First-principles data

formula; symmetry; case; functional; remark; result
intermetallic Ca2In3; Fdd2, no. 43; -; DFT-PBEsol; -; energy of formation -0.5 eV/atom
CuNi2S2Te4; Cm, no. 8; -; HISS+SOC; -; density of states within about 0.4 eV of the Fermi level 0.411 states/eV per atom
scandium indium gallium nitride (ScIn3GaN5); R3m, no. 160; (11-20) surface, 6.9 Å thick film; r²SCAN+rVV10; -; calculated smallest direct gap 1.144 eV
cesium calcium cadmium sulfide (Cs2CaCd2S4); C2/m, no. 12; neutral sulfur vacancy (3-fold site), calculated in a cell of 36 atoms; DFT-PBEsol; doubtful: it relaxed to a cell whose proportions differ from the given one's by over 8%; "calculated widest gap near the Fermi level 1.801 eV; calculated gap between filled and empty levels 1.801 eV"
MgB2F8; C2/m; -; mTASK; -; mean electron mass 0.62 m_e
intermetallic Au2Sn(101) surface; I4/mmm, no. 139; 17.0 Å thick film; HSEsol; -; calculated band gap 0.0 eV
intermetallic ScTiIrCo; F-43m, no. 216; neutral iridium vacancy, 32-atom cell, μi = μi(pure element); DFT-r2SCAN; -; defect formation energy 3.2 eV
Ba4SeTe3; Im-3m, no. 229; -; DFT-HSE06; -; volume 36 Å³/atom
indium aluminum antimonide (In2AlSb3); Imm2, no. 44; (010) surface, 6.8 Å thick film; HSE06@PBE; -; calculated smallest direct gap 1.327 eV
BaPd2Ga; P63/mmc; (10-10) surface, 3.8 Å film; r²SCAN+SOC; -; surface energy 1.2 J/m2
As3Ir6SiSr; P-6m2, no. 187; neutral iridium on the arsenic site, calculated in a cell of 33 atoms; DFT-r2SCAN; -; "mean outward shift of the defect site's first shell of neighbours 0.059 Å; largest shift of a host atom 0.093 Å"
Al2PSb(11-20) surface; R3m, no. 160; 6.2 Å thick film; r²SCAN+D3(BJ)-ATM+SOC; -; ionization energy 5.3 eV